First-principles data

Formula  System  Theory  E_f [eV]
chromium silicon telluride  neutral Cr_{Si} center in a sheet, 30-atom cell, from the pure elements  DFT-r2SCAN  1.0